First-principles data

orthorhombic ZnSiN$_2$ [Pna2$_1$] by r²SCAN+rVV10 => calculated density 4.94 g/cm3, decomposition energy (negative if stable) -212 meV atom⁻¹, atomisation energy per atom 5.05 eV/atom
Y$_5$Zn$_2$ [C2/c] by r²SCAN (remark: the magnetic order is undecided) => magnetization M 0.08 μB per atom
Nb3Cr3N [Fd-3m] by r²SCAN => calculated density 7.92 g/cm3, decomposition energy (negative if stable) 107 meV atom⁻¹, atomisation energy per atom 5.28 eV/atom, density of states at the Fermi energy 0.69 per eV per atom
Co2TiGe [Fm-3m] by r²SCAN => calculated density 8.11 g/cm3, decomposition energy (negative if stable) -51 meV atom⁻¹, atomisation energy per atom 4.99 eV/atom, density of states at the Fermi energy 0.20 per eV per atom
CrBr$_3$ [P6$_3$/mcm], temperature: 300, mass of: Cr, mass: 96.0 by Boltzmann equation in r²SCAN+U+rVV10, with Cr's mass set to 96 => mean relative phonon linewidth at room temperature (BTE, r2SCAN+U, one element's mass changed) 1.14 %, relative coherence contribution to the lattice thermal conductivity at room temperature (BTE, r2SCAN+U, mass of one element modified) 1.01 %, relative contribution of four-phonon processes to the scattering of heat-carrying modes at room temperature, from the r²SCAN+U Boltzmann transport equation with the atomic mass of one element modified 25.8 %, Λ$_{50}$ at room temperature (phonon BTE, r2SCAN+U, mass of one element changed) 25.1 nm
LaPd$_5$ [P6/mmm] by r²SCAN => calculated density 10.06 g/cm3, decomposition energy (negative if stable) -36 meV atom⁻¹, atomisation energy per atom 4.66 eV/atom, density of states at the Fermi energy 1.00 per eV per atom
Nb$_3$AlC$_2$ [P6$_3$/mmc] by r²SCAN => width of the hyperbolic energy window 0.00 eV, C* 6, CIE 1976 lightness (L*) 80, color coordinate a* 1, b* value 5, lowest principal plasma energy 1.94 eV
(0001) Hf$_4$GaC$_3$ surface [P6$_3$/mmc] by r²SCAN => surface energy 2.26 J m⁻²
ScCu$_3$Ga$_2$ [P6$_3$/mmc] by r²SCAN => minimum over directions of the phonon-limited resistivity ρ at room temperature (r2SCAN, with SOC correction if any) 11.76 uOhm cm
NaTc$_3$As$_2$ [P6/mmm] by r²SCAN => magnetization M 0.00 μB per atom
CuCo$_4$S$_8$ [F$\bar{4}$3m] by r²SCAN => magnetization M 0.00 μB per atom
La3AsS6 [Cmc21] by r²SCAN+rVV10 => max. principal κ$_L$ (300 K, BTE, r2SCAN) 1.35 W/m·K
1T-LiTiS$_2$ by r²SCAN (remark: the magnetic order is undecided) => largest local moment 0.67 Bohr magnetons, spontaneous magnetization 0.16 T, absolute value of the spin polarization at E$_F$ 37 %, magnetic energy difference ΔE = E$_{other}$ − E$_{FM}$ (lowest-energy other order) 2 meV per magnetic atom
Mg$_4$VO$_5$ [C2/m], temperature: 300, mass of: V, mass: 24.3 by Boltzmann equation in the hybrid HSE06, with V's mass set to 24.3 (remark: without scattering by spins) => b-axis lattice thermal conductivity κ$_{lat}$ at room temperature with mass substitution on one element (HSE06, phonon BTE) 37.34 W/m·K, c-axis lattice thermal conductivity κ$_l$ at room temperature from Boltzmann transport with the HSE06 hybrid functional and a modified mass for one element 30.55 W/m·K
CaY2Te4 [P2/m] by HSE => computed band gap 1.22 eV
ZrTaC$_2$ [P4/mmm] by r²SCAN => ΔH$_f$ -0.85 eV/atom
Gd2Ni2O5 [Cc], temperature: 300 by r²SCAN+U (remark: without scattering by spins) => phonon thermal conductivity κ$_{ph}$ in the direction where it is highest, from the Boltzmann equation with r2SCAN+U at room temperature 4.69 W/m·K, average κ$_L$ at room temperature without isotope scattering (r2SCAN+U, phonon BTE) 4.38 W/m·K, lattice thermal conductivity along the a axis at room temperature from the Boltzmann transport equation with r2SCAN+U 4.66 W/m·K, κ$_{lat}$,b (300 K, BTE, r²SCAN+U) 4.19 W/m·K, lattice thermal conductivity along the c axis at room temperature (BTE, r2SCAN+U) 4.20 W/m·K
MgHgTe2 [R3m] by AMSET (on r²SCAN's bands) => photodiode electron mobility μ$_n$ 865.3 cm2/V·s, hole mobility in the photodiode 73.1 cm2/V·s
Ag6Au7 [R-3m] by r²SCAN => ΔH$_f$ 0.01 eV/atom
ordered CuIn$_{0.5}$Al$_{0.5}$O$_2$ [P$\bar{3}$m1] by Boltzmann equation in r²SCAN => off-diagonal fraction κ$_{OD}$/κ$_L$ at room temperature (BTE, r2SCAN) 2.00 %, lattice thermal conductivity anisotropy ratio κ$_{max}$/κ$_{min}$ at room temperature (BTE, r2SCAN) 1.77, smallest principal value of the lattice thermal conductivity tensor at room temperature from the Boltzmann transport equation with r²SCAN 12.07 W/m·K, mean relative spectral width of the phonon modes at room temperature from Boltzmann transport theory at the r²SCAN level 2.00 %, mean phonon thermal conductivity at room temperature calculated with the r2SCAN functional 15.2 W/m·K
ordered GaSb$_{0.5}$P$_{0.5}$ [I$\bar{4}$2d] by Boltzmann equation in r²SCAN => off-diagonal fraction κ$_{OD}$/κ$_L$ at room temperature (BTE, r2SCAN) 0.46 %, lattice thermal conductivity anisotropy ratio κ$_{max}$/κ$_{min}$ at room temperature (BTE, r2SCAN) 1.14, smallest principal value of the lattice thermal conductivity tensor at room temperature from the Boltzmann transport equation with r²SCAN 25.79 W/m·K, mean relative spectral width of the phonon modes at room temperature from Boltzmann transport theory at the r²SCAN level 0.50 %, κ$_l$,avg (300 K, phonon BTE, r2SCAN) 28.13 W/m·K
ordered CdSnAs$_{0.5}$P$_{1.5}$ [C2] by r²SCAN => max. principal κ$_L$ (300 K, BTE, r2SCAN) 13.79 W/m·K
(001) RbAgHfTe$_3$ surface [P2$_1$/m] by r²SCAN => surface energy 0.25 J m⁻²
SrBi$_2$O$_6$ [P$\bar{3}$1m] by r²SCAN => ω$_{max}$(Γ) without LO-TO splitting 577 1/cm, fraction of the total IR intensity in the strongest line 57 %, integrated intensity of the strongest infrared band 3024 km/mol per formula unit, volume-normalized sum of all IR mode intensities 36.99 km/mol per Å³, wavenumber of the most intense infrared absorption band 440 1/cm